Computed values

When the C_i–V_Si complex in Pd1 Si1 in Pnma is calculated with RPBE + defect scattering theory (remark: not checked against measurements; another form may be the real one; only metastable, as the same atoms are lower as a pair), the Δρ0,avg/c in the dilute limit is 35.9 μΩ cm per at.%.